HSE06 run on PbMgZn2Te4 (P3m1, no. 156) finished: atomic volume = 34.0 Å^3/atom
LAK run on BaAu2SiSe4 (I222, no. 23) finished: atomic volume = 29.6 Å^3/atom